DFT results

hydroxylated monoclinic ZrO2(-111), with 4.5 bridging OH per nm², band of the Hf-O stretch of O bonded to Hf and Zr (one mode per cell) at the reacting site after the step O-HfCl3* + H2O → O-HfCl2(OH)* + HCl (earlier: HfCl4 binds at O-H and loses Cl as HCl), 1.3 nm² cell by rev-vdW-DF2 (remark: not checked against measurements; the product may have lower forms) -> IR intensity per cell with the field normal to the surface 8.2 km/mol
the sublimation In2(C2H6NO)2(Et)4(s) → In2(C2H6NO)2(Et)4(g) (C2H6NO has SMILES NCC[O-]), molecular crystal, space group P21/c, 2 formula units per primitive cell, hypothetical packing copied from the Al analogue by rev-vdW-DF2 (remark: this method missed its lab check on differences between like compounds; probably too high, as the crystal has no thermal expansion or disorder) -> subl. entropy (298 K, 1 bar) 245 J/(mol K)
InAlP2 in the P-4m2 structure with 6.25% substitution of In by Be (6.8×10²⁰ cm⁻³), ordered alloy, periodically repeated neutral dopants, lattice constants fixed at the undoped r2SCAN values, no SOC by r2SCAN (remark: not checked against measurements) -> Fermi level depth below the valence band maximum (undoped host, rigid-band approximation, same hole concentration) 0.213 eV, g(EF) of the undoped host in the rigid-band model at equal hole concentration 6.8e+21 per eV per cm³
Rh(acac)(CO)2* = Rh(acac)(CO)* + CO* on H-covered Rh(211), 11.2 H per nm², 1.78 nm² cell, acac: acetylacetonate by harmonic transition-state theory on rev-vdW-DF2 (remark: this method missed its lab check on clean surfaces' barriers; may be too fast, as any rise to the separated fragments isn't counted) -> log₁₀ of the forward rate constant kf (s⁻¹) at 200 °C 11.6, log₁₀ of the forward rate constant kf (s⁻¹) at 300 °C 11.9, log₁₀ of the forward rate constant kf (s⁻¹) at 400 °C 12.0, log₁₀ of the reaction probability per gas-surface collision at 300 °C, without blocking by the layer 0.0
dimerized Si(100)-(2×1) with one terminal Si-F bond per dimer atom, etch step (*Si)2(*SiF)Si• + SF4(g) → (*Si)2(*SiF)SiF + SF3(g) (the dangling bond taking F from SF4), 1.18 nm² surface cell by HSE06-D3(BJ)//r²SCAN+rVV10 (remark: its k-points omit Γ, so the gap may be too wide) -> calculated Eg of the thin slab before reaction, surface states included 1.44 eV, highest occupied orbital energy of the initial slab on the absolute vacuum scale -6.73 eV, vacuum-referenced lowest unoccupied eigenvalue of the slab prior to the step -5.29 eV, calculated HOMO–LUMO gap of the thin slab at the transition state, including surface states 0.73 eV
amorphous phase of MgSiO3, reaction Mg-O + HCl → Mg-Cl + H-O of one molecule with one Mg-O bond, at one typical 2.1 Å bond of the attacked MgO5 unit, leaving-group O attached to 1 Si and 3 Mg, its other bonds at 89°, 94° and 141° to this one by PBE0-D3(BJ) on r²SCAN+rVV10 geometries (remark: a learned potential made the glass; the molecule falls apart with no barrier) -> calculated Γ-point band gap of the product supercell 5.91 eV
extra O atom at an interstitial site near the amorphous HfO2/amorphous Al2O3 interface, interface 1, depth 3.1 Å into a-HfO2, CN(Hf) = 2 and CN(O) = 1 for charge +2, CN(Hf) = 3 for charge -2 by TASK (remark: one site in one model; shallow levels aren't counted; includes a wider rearrangement of the stack; the defect moves or rebonds away from this site) -> equilibrium charge state for EF = E_VBM of a-HfO2 0.00 e, equilibrium charge state at EF = EC in a-HfO2 -2 e
bilayer of GaSe-type GaInTe2 (Te-Ga-In-Te from the bottom) sliding from AbbA BccB to AbbA CaaC stacking, stacking listed bottom to top, anions in uppercase by r²SCAN+rVV10 -> lattice constant set equal to that of the freestanding monolayer 4.176 angstrom
Ge substituting for one Co atom in the top layer of Co/Si-terminated CoSi2(110) by BEEF-vdW on rescaled rev-vdW-DF2 geometries (remark: the same calculation in rev-vdW-DF2 missed its lab check on pure metals) -> substitution energy ΔE_sub (Ge source: solid Ge, Co sink: bulk ferromagnetic Co) 0.53 eV, energy of the impurity at this site relative to the same kind of site 3.8 Å deep (negative means more stable here) -1.96 eV
cleavage of the Ge-Ge linkage in Ge(OGeH3)3-GeH3, a cluster model of Ge beneath its native oxide, by aqueous HF2⁻, 3 extra explicit H2O, [etchant] = 1 M, associative pathway by LC-ωPBE-D3(BJ)/SMD//B3LYP-D4 (remark: this method missed its lab check) -> G(reactant complex) − G(separated reactants) at 25 °C 19.7 kJ mol⁻¹, ΔG‡(TS1) vs. separated reactants (Ge–F formation, 25 °C) 57.6 kJ mol⁻¹, Gibbs free energy of the first intermediate (adduct) relative to the separated reactants at 25 °C 37.4 kJ mol⁻¹, relative free energy of the bond-cleaved second intermediate bearing a new group on its center (25 °C, sum of isolated reactants set to zero) 144.8 kJ mol⁻¹, ΔG(separated reactants → H-transfer TS3) at 25 °C 141.3 kJ mol⁻¹, product-complex free energy at 25 °C, referenced to the free reactants 2.6 kJ mol⁻¹
orthorhombic SiTi [Pnma], unsupported Ø 1.02 nm nanowire with [010] axial orientation, made, modeled as a periodic Ti10Si10 cell of 20 atoms by r2SCAN (remark: magnetic here, unlike the bulk, perhaps spuriously; another spin state competes) -> maximum magnetic moment per atomic site 1.17 Bohr magnetons, minimum local magnetic moment (negative if antiparallel to the largest) -0.96 Bohr magnetons, net magnetic moment per 20-atom cell (sum of atomic moments) 0.56 Bohr magnetons
Zn-decorated Σ11 (332)[1-10] STGB of FCC Cu, solute coverage 0.83 atoms/nm² by RPBE (remark: the same calculation in r2SCAN missed its lab check) -> impurity segregation energy at its preferred segregation site, relative to its preferred site in bulk copper (negative if bound) -0.12 eV
hexagonal wurtzite Al0.67Sc0.33N(0001) slab between the Ta-terminated (111) surfaces of two TaN electrodes shorted together, 8 cation planes thick, ordered alloy with zigzag chains of the rarer cation, rock-salt TaN strained to fit the film, abrupt single-domain model, polarized from bottom to top, with one N moved from the film's outermost layer into the electrode at the bottom interface, one per 55 Å², neutral cell, planes counted from the interface that the polarization points away from by r²SCAN+rVV10 (remark: not checked against measurements; the electrode is strained by up to 5.4%; an electrode reconstructed) -> out-of-plane polar cation–anion displacement in cation layer 7 0.47 angstrom, out-of-plane polar cation–anion displacement in cation layer 8 0.44 angstrom
α-cristobalite SiO2(101) with a single-silanol density of 4.9 nm⁻², band of the antisymmetric deformation of CH3 bonded to In (4 modes per cell) at the reacting site after the step Hf-O-H* + InMe3 → Hf-O-InMe2* + CH4 (earlier: HfCl4 binds at O-H and loses Cl as HCl, then H2O replaces the grafted group's Cl with OH, releasing HCl (three times)), cell area 1.6 nm² by PBEsol (remark: such values missed their lab check in r2SCAN+rVV10; noisy force constants; the product may have lower forms) -> intensity-weighted ⟨ν̃_harm⟩ 1382 cm⁻¹
Al-site Mn at the commensurate Al3Sc(111)/TiN(111) heterointerface, Ti-terminated on the TiN side, A = 0.87 nm² per solute, coincidence lattice of 1:4 surface meshes, azimuthal rotation 0°, TiN strained by -3.4% and -3.4% by r2SCAN (remark: not checked against measurements; an idealized interface, with no sites tried inside the TiN) -> solute binding energy at the most stable site relative to a substitutional site in bulk Al3Sc, negative if bound 0.10 eV
extra O atom at an interstitial site near the amorphous Al2O3/amorphous InGaZn4O7 interface, on the a-Al2O3 side, 5.1 Å from interface 1, bonds to Al: 3 at charge 0, 3 at charge -2 by HISS (remark: one site in one model; shallow levels aren't counted; the defect moves or rebonds away from this site) -> equilibrium charge state for EF = E_VBM of a-InGaZn4O7 0.00 e, equilibrium charge state at EF = EC in a-InGaZn4O7 -2 e
anatase (O2Ti), substitutional Co impurity at the Ti site (Co_Ti), charge -1, spin 2, about Cs symmetry, nucleus: Co with 6 O at 1.88 to 2.09 Å, part of the defect and with the most spin by DD-PBE0 on HSE06 geometries (remark: transition-metal guests' couplings missed their lab check; the orbital term is left out, and may be large) -> isotropic hyperfine coupling constant of ⁵⁹Co -153 MHz, ⁵⁹Co dipolar hyperfine term A_dip (A∥ = A_iso + 2A_dip) 45.9 MHz
a-In-Zn-O (cation ratio In:Zn = 2:1), O atom (neighbours Zn at 2.02 Å (which has 4 O), In at 2.17 Å (5 O), In at 2.20 Å (5 O), In at 2.43 Å (6 O)), no defects, quench #4, broadening = 1 eV, energy calibrated to expt. ZnO peak by LAK with a full core hole on r²SCAN geometries (remark: not checked against measurements; a learned potential made the glass) -> absolute height of the 1st of 2 peaks in the oxygen K-edge absorption spectrum 1.08 Mb, cross section at the 2nd of 2 maxima in the O K-edge NEXAFS 0.82 Mb
clean diamond(001)-2×1, neutral As atom on C's site, 1.01 nm² cell by r²SCAN+rVV10 (remark: a carrier lies partly on the slab's underside; includes a rearrangement of the surface; the reference's carrier lies at the surface, so it depends on that one's depth) -> average As–host bond length in the topmost atomic layer 1.98 angstrom
slab of Si0.5Ge0.5(100)-(2×1) with each dimer atom capped by a single H and HCl subsequently added at an areal density of 3.3 nm⁻², recoil ejection of SiHCl from the surface, SiHCl with 2 Si-Ge bonds to the surface given 5.953 eV of translational energy straight out along the normal, its Si starting 3.49 Å under the highest atom, single run in a 1.22 nm² cell at 0 K by r²SCAN molecular dynamics -> potential energy change at 244 fs 3.80 eV
aqueous-phase H2O2 oxidation of the SiH(SiH3)2-SiH3 cluster model of Si at its Si-Si bond, 2 extra explicit H2O, [etchant] = 1 M, multistep oxidation pathway by PBE0-D3(BJ)/SMD//B3LYP-D4 (remark: this method missed its lab check; the change with temperature is unreliable) -> log₁₀(k_TST/s⁻¹) per bond (80 °C, [etchant] = 1 M) -7.2
the third transition state in the aqueous cleavage of the Si-O bond of Si(OH)3-OB(OH)3⁻ (a cluster model of borosilicate glass) by F⁻ with NH4⁺, 3 further explicit waters, etchant at 1 mol/L, its parts already together, associative path; at this point: Si-O breaks by ωB97M-V/SMD//B3LYP-D4 -> Si–O(leaving group) Wiberg bond index 0.23, IAO net charge q(Si) of the central atom 1.93 e, intrinsic atomic orbital (IAO) charge of the departing oxygen -0.77 e
amorphous silicon oxycarbide with 9% C and no H (modelled as Si42C10O64), reaction Si-O + H2S → Si-SH + H-O of one molecule with one Si-O bond, at the bond with the lowest transition state found by rev-vdW-DF2 on r²SCAN+rVV10 geometries (remark: barely checked against measurements; the glass is a bond-switching model; probably about 0.2 eV too low, to judge by coupled cluster on molecules) -> ETS − E(lowest state of the molecule beside the bond) 0.92 eV
the aqueous cleavage of the Ti-O bond of TiF3-OTi(OH)3 (a cluster model of TiO2) by OH⁻, 3 further explicit waters, etchant at 1 mol/L, hydrolysis by LC-ωPBE-D3(BJ)/SMD//B3LYP-D4 (remark: this method missed its lab check; the change with temperature is unreliable; rough, as its top isn't a saddle; the metal has fewer neighbors than in many solids, so may react far more easily than its film; the metal may hold too few waters; ωB97M-V's barriers on metals are below measured ones; forms with a further bridge, which can be much lower, were left out) -> log₁₀(k_TST/s⁻¹) per bond (80 °C, [etchant] = 1 M) 8.5
orthorhombic Si2Zr [Cmcm], interstitial C (C_i), ground-state site, C source: CH4, by-product: H2 by RPBE on rescaled r²SCAN geometries (remark: not checked against measurements) -> energy of solution ΔE_sol (ZPE not included) 4.01 eV, solution energy with zero-point vibrational energy (ZPVE) evaluated at the r2SCAN level 3.48 eV
bilayer of MoSiGeN4 (N-Si-N-Mo-N-Ge-N from the bottom) on MoSiGeN4 (N-Ge-N-Mo-N-Si-N from the bottom) sliding from AbBcBbA BcCaCcB to AbBcBbA CaAbAaC stacking, stacking listed bottom to top, anions in uppercase by optB86b-vdW (remark: the same calculation in r2SCAN+rVV10 missed its lab check) -> FK-model width of a shear domain boundary 6.62 nm
O vacancy with added H near the interface of amorphous Al2O3 on β-Ga2O3(-201), 1.4 Å into the a-Al2O3 from interface 1 by r2SCAN (remark: one site in one model; the passivant doesn't stay bonded at the defect; its depth differs with its charge; this method missed its lab check) -> bond length O-H (q = +3) 0.973 angstrom, harmonic O–H stretching wavenumber in charge state +3 3628 cm⁻¹, anharmonic O-H stretch wavenumber, charge state +3 3447 cm⁻¹, harmonic O-D stretching-mode wavenumber in the +3 charge state 2641 cm⁻¹, anharmonic O-deuterium stretching vibrational frequency in the +3 charge state 2544 cm⁻¹
In2O3 (amorphous), In atom (bonded to 5 O; to 6 O without the defect; 3.66 Å from the defect) at interstitial H (charge -1; as a hydroxyl; nearest metals In at 2.5 Å, In at 2.6 Å, In at 2.8 Å, In at 2.9 Å and In at 3.3 Å) by LAK on r²SCAN geometries (remark: such values missed their lab check, which had only other elements; a learned potential made the glass; it may ionize in a larger cell; metals trap two of the electrons, and in HSE06 such forms are almost never as stable as charge +1; the sign means little, as η is near 1) -> ¹¹⁵In quadrupolar coupling constant C_Q 199 MHz
ordered Hf0.5Zr0.5O2 [Pc], defect pair of a substitutional Sc impurity at the Hf site and a substitutional Y impurity at the Zr site (Sc_Hf–Y_Zr), polar orthorhombic phase, Hf and Zr in alternate (001) planes, charge -1, spin 1/2, about C1 symmetry, nucleus: Y with 8 O at 2.15 to 3.07 Å, part of the defect, 2.37 Å from the atom with the most spin by DD-PBE0 on HSE06 geometries (remark: this charge is never the stable one) -> Voronoi spin population of the atom -0.003 electrons
alpha-Al2O3, substitutional Ta impurity at the Al site (Ta_Al), charge -3, spin 1/2, about C1 symmetry, nucleus: Al with 3 O at 1.83 to 1.93 Å, 2.54 Å from the atom with the most spin by r²SCAN on HSE06 geometries (remark: this charge is never the stable one) -> quadrupole coupling constant CQ(²⁷Al) 10.5 MHz, Voronoi spin population of the atom -0.007 electrons
O in-diffusion at Al-terminated Al3Ta(110), 1.4 × 10¹⁴ O atoms/cm², migration from the most favorable site no deeper than 2.15 Å to the most favorable one 2.15–5 Å deep by BEEF-vdW on rescaled rev-vdW-DF2 geometries (remark: not checked against measurements; not the effective barrier, as the route passes a lower minimum that would trap the atom) -> energy of the saddle point relative to the starting site, without zero-point energy 0.61 eV
tetragonal NTi2 [P4_2/mnm], interstitial Re (Re_i) by r2SCAN -> local magnetic moment on Re 0 Bohr magnetons, relaxation volume ΔV_rel 21.2 Å³, closest Re-Ti contact 2.19 angstrom